Simulation summary

Calculations on the reaction MoOCl4* + SiCl3* → MoOCl3* + SiCl4* on Si-terminated hexagonal MoSi2(10-11) with rev-vdW-DF2 (remark: this method missed its lab check; further bonds break past the saddle) yield an activation barrier from the separately adsorbed reactants of 0.87 eV.
Calculations on a C atom (bonded to 3 F and C; one of 2 alike) of intact adsorbed hexafluoroacetylacetone (enol) on fluorinated monoclinic HfO2(-111), with 18.3 F per nm² (coverage 0.76 per nm²) with r2SCAN ΔSCF on r2SCAN+rVV10 geometries (remark: not checked against measurements; the surface is metastable, as it has a lower form; a bond of the surface opens) yield a core-level C 1s binding-energy shift (relative to C bonded to 3 F and C in gaseous Hhfac, 1.32, 1.34, 1.35 and 1.54 Å from its heavy neighbours) of -0.08 eV, an initial-state part of the C 1s shift (relative to C bonded to 3 F and C in gaseous Hhfac, 1.32, 1.34, 1.35 and 1.54 Å from its heavy neighbours) of 0.90 eV and a final-state (screening) part of the C 1s shift (relative to C bonded to 3 F and C in gaseous Hhfac, 1.32, 1.34, 1.35 and 1.54 Å from its heavy neighbours) of -0.98 eV.
With RPBE, we obtain for (22-43)[1-100] symmetric tilt grain boundary in hcp Hf (remark: the same calculation in r2SCAN missed its lab check) a grain boundary energy of 0.810 J/m².
With DD-PBE0, we obtain for O interstitial in amorphous Ga-Zn-O (Ga:Zn = 2:1) (incorporated as peroxide when the defect charge is 0, one O forming bonds of 1.85 and 1.97 Å to Ga, the other of 2.03 Å to Zn and 2.13 Å to Ga, Fermi level at the CB minimum, chemical potential set by ½O₂) (remark: a learned potential made the glass; not checked against measurements, and a related check on crystals missed; one site in one model) a formation energy (charge 0) of 1.06 eV and a formation energy (charge -2) of -2.95 eV.
With r2SCAN-D4/SMD//B3LYP-D4, we obtain for the process HCl + Zr(OH)₃(OHf(OH)₃) → HfCl(OH)₃ + Zr(OH)₄ in the aqueous phase (undissociated solutes at 1 mol L⁻¹ in pure water, no explicit solvent molecules) (remark: checked against only a few measurements) a Gibbs energy of reaction at 25 °C of -37.9 kJ/mol.
With r2SCAN, we obtain for a regular O atom near the interface of amorphous Al2O3 on amorphous InGaZnO4 (3.9 Å into the amorphous InGaZnO4 from interface 2, total charge +1, reaction: O-H → H on another O, sought towards the channel's middle) (remark: one path at one site in one model; may include a change elsewhere in the stack; the reactants have a lower arrangement; the products have a lower arrangement; only H's modes are counted, with one too many at the saddle; not checked against measurements) a zero-point correction to the forward barrier (with hydrogen) of -0.079 eV, a zero-point correction to the forward barrier (with deuterium) of -0.056 eV, a zero-point correction to the reverse barrier (with hydrogen) of -0.090 eV, a zero-point correction to the reverse barrier (with deuterium) of -0.064 eV, a zero-point correction to the reaction energy (with hydrogen) of 0.011 eV and a zero-point correction to the reaction energy (with deuterium) of 0.008 eV.
With PBEsol, we obtain for polar Pca2₁ HfO₂ with cation-site fractions of 3.12% Si and 3.12% Sn (fully relaxed, single Hf₃₀SiSnO₆₄ SQS) a mean static permittivity (at fixed strain) of 23.4, a static permittivity along the long axis a (at fixed strain) of 20.0, a static permittivity along b (at fixed strain) of 25.9 and a static permittivity along the polar axis c (at fixed strain) of 24.4.
With PBE0-D3(BJ)//ωB97X-D3(BJ), we obtain for the pre-reaction complex of the gas-phase ligand exchange MoO₂Br₂ + Al(CH₃)₃ → MoO₂(CH₃)Br + Al(CH₃)₂Br (singlet spin state) (remark: not checked against measurements) an enthalpy at 298 K relative to the separated reactants of -45.5 kJ/mol.
With HISS, we obtain for Si on Hf's site near the interface of amorphous HfO2 on amorphous InGaZnO4 (2.5 Å into the amorphous HfO2 from interface 2, at a site bonded to 6 O) (remark: one site in one model; a metastable level in HSE06; the glass itself may hold the carrier; includes a wider rearrangement of the stack; the same calculation in HSE06 missed its lab check) a transition level above valence band of amorphous InGaZnO4 (+2/+1) of 2.58 eV.
Calculations on decomposition of adsorbed CH₃N(C)CH₂ to adsorbed CH₃NC and adsorbed CH₂ on the Ir(111) surface with RPBE//rev-vdW-DF2 (remark: not checked against measurements) yield a reaction energy (each species adsorbed separately) of -0.37 eV.
With unimolecular rate theory on PBE0-D3(BJ), we obtain for gaseous SiO (10 Pa in 100 Pa of N2) (remark: the same calculation in ωB97M-V missed its lab check on main-group rates) a log10 of an upper bound on the total one-step unimolecular decomposition rate in s⁻¹ (100 °C) of -98.6, a log10 of an upper bound on the total one-step unimolecular decomposition rate in s⁻¹ (200 °C) of -76.3, a log10 of an upper bound on the total one-step unimolecular decomposition rate in s⁻¹ (300 °C) of -61.9 and a log10 of an upper bound on the total one-step unimolecular decomposition rate in s⁻¹ (400 °C) of -51.7.
With r2SCAN, we obtain for B on Si's site next to interstitial K in α-quartz SiO2 (space group P3221) (charge 0, C1 symmetry, atom: the defect's B, with 4 O as neighbours) (remark: the structure may be metastable in r2SCAN) a single-atom (Einstein) wavenumber (stiffest axis, with all other atoms held) of 961 cm-1, a single-atom (Einstein) wavenumber (middle axis, with all other atoms held) of 829 cm-1 and a single-atom (Einstein) wavenumber (softest axis, with all other atoms held) of 721 cm-1.
Calculations on the reaction Ta-O + H2O → Ta-OH + H-O of one molecule with one Ta-O bond in amorphous-phase Ta₂O₅ (at one Ta–O–Ta linkage of 143°, 1.92 Å breaking bond selected for a low-energy final state, target Ta bonded to 6 O, leaving O to 2 Ta) with transition-state theory on r2SCAN+rVV10 (remark: not checked against measurements; a learned potential made the glass; other bonds change too; includes the molecule's move from another atom, where it may react more easily; the attacked bond doesn't fully break; no tunnelling or back reaction) yield a log10 of the prefactor in s⁻¹ (including the zero-point term, 25 °C) of 14.4, a log10 of the prefactor in s⁻¹ (including the zero-point term, 400 °C) of 13.5 and a log10 of the prefactor in s⁻¹ (including the zero-point term, 900 °C) of 13.3.
Calculations on the He + Cr system (two neutral atoms in free space) (lowest state found, E(AB) − E(A) − E(B)) with scalar-relativistic ωB97M-V (remark: not checked against measurements) yield an interaction energy (0.6 Å apart) of 74.62 eV, an interaction energy (0.7 Å apart) of 47.13 eV, an interaction energy (0.8 Å apart) of 30.21 eV, an interaction energy (0.9 Å apart) of 19.29 eV, an interaction energy (1 Å apart) of 12.27 eV and an interaction energy (1.1 Å apart) of 7.814 eV.
With PBEsol, we obtain for rutile TiO2 ((100) film strained 25% of the way to the lattice of MoO2, space group C2, the ideal rutile cell's axes) (remark: the same calculation in r2SCAN+rVV10 missed its lab check; its symmetry isn't settled; r2SCAN+rVV10 missed a lab check of how strain shifts anatase's soft mode; undoped rutile TiO2 comes out much too soft) a soft-mode frequency along a of 118 cm-1, a soft-mode frequency along b of 108 cm-1, a soft-mode frequency along c of 104 cm-1, a soft-mode share of the ionic permittivity along a of 0.93, a soft-mode share of the ionic permittivity along b of 0.80 and a soft-mode share of the ionic permittivity along c of 1.
Calculations on the 180° domain wall on (10-10) in wurtzite Al0.833Mg0.083Ti0.083N (the zigzag inversion boundary IDB*, one random arrangement of 216 sites) with r2SCAN+rVV10 (remark: not checked against measurements) yield a wall energy of 229 mJ/m².
Calculations on an O atom (bonded to 2 In and 1 Ga; to 3 In and 1 Ga without the defect; 3.59 Å from the defect) at interstitial H (charge -1; as a hydroxyl; nearest metals Ga at 2.5 Å, Ga at 2.7 Å, In at 2.7 Å, Zn at 2.7 Å and Ga at 2.8 Å) in InGaZnO₄ with an amorphous structure with HSE06 on r2SCAN geometries (remark: such values missed their lab check; a learned potential made the glass; it may ionize in a larger cell; metals trap two of the electrons, and in HSE06 such forms are almost never as stable as charge +1; includes a lasting rearrangement of the glass) yield a quadrupole coupling C_Q of ¹⁷O of 5.26 MHz.
With HSE06-D3(BJ)//r2SCAN+rVV10, we obtain for the reaction As (second layer) + Si (top layer) → As (top layer) + Si (second layer) (direct exchange between the top two layers; the two bonded atoms swap places directly, with no adatom or vacancy to help) on adsorbate-free Si(001)-(2×1) (2.36 nm² surface cell) (remark: not checked against measurements; a bare dimer is flat rather than buckled in some state; its electronic state is in doubt) an activation barrier of 1.30 eV and a reverse barrier of 2.25 eV.
With PBE0-D3(BJ)/SMD//B3LYP-D4, we obtain for the aqueous Si-N bond-breaking etch reaction between two HF molecules and the Si(OH)₃-NHSiH₃ cluster model of SiN_x (associative route in 1 M pre-associated etchant with 3 extra explicit solvent waters) (remark: this method missed its lab check; the change with temperature is unreliable; ωB97M-V's Si-N barriers are far below those from measured etch rates) a log10 of the Eyring rate per bond in s⁻¹ (80 °C, 1 mol/L of preassociated etchant) of 5.6.
With r2SCAN + SOC, we obtain for CaRh₂Ge₂ (space group I4/mmm) (remark: not checked against measurements) a product ρλ of resistivity and mean free path (constant mean free path, along a) of 21.6 ×10⁻¹⁶ Ω m², a product ρλ of resistivity and mean free path (constant mean free path, along c) of 14.4 ×10⁻¹⁶ Ω m² and a product ρλ of resistivity and mean free path (constant mean free path, averaged over directions) of 18.5 ×10⁻¹⁶ Ω m².
With r2SCAN+rVV10, we obtain for the etch step (*Si)2(*SiH)SiH + HF(g) + H2O(g) → (*Si)(*SiH)SiHF + *SiH + H2O(g) (HF breaking the Si-Si back bond, with H2O as the proton's relay) on Si(100)-(2×1) surface with every surface dimer terminated by one H per atom (1.18 nm² surface cell) a zero-point correction to the activation barrier (from the adsorbed state) of -0.04 eV, a zero-point correction to the transition-state energy (relative to the separated reactants) of 0.12 eV, a zero-point correction to the co-adsorption energy of both molecules before reaction of 0.15 eV and a zero-point correction to the reaction energy (from the separated reactants to the separated products) of 0.03 eV.
With PBEsol ΔSCF on r2SCAN geometries, we obtain for Ge_Hf in zircon-type HfSiO₄ (charge -2, atom: Ge with 8 O at 2.23 to 2.46 Å, part of the defect) (remark: such values missed their lab check) a core-level Ge 2p binding-energy shift (relative to Ge on Hf's site at charge 0) of -3.00 eV.
Calculations on an adatom of Li on free-standing monolayer 2H-WS2 with HSE06 (remark: a carrier spreads over the cell; such sites, shapes and spins missed their lab check) yield a net spin moment (charge 0) of 1 μB, a distance from the Li atom to its nearest neighbour, S (charge 0) of 2.37 Å, a height of the Li atom above the sheet's outer atomic plane (charge 0) of 1.46 Å and a Bader charge of the Li atom (charge 0) of 0.90 e.
With ωB97X-D3(BJ), we obtain for the protonolysis reaction TaF₅(g) + H₂O₂(g) → Ta(OOH)F₄(g) + HF(g) an activation entropy at 298 K and 1 bar (from separated reactants, singlet path) of -155.7 J/(mol K) and a zero-point contribution to the activation enthalpy (from separated reactants, singlet path) of -2.4 kJ/mol.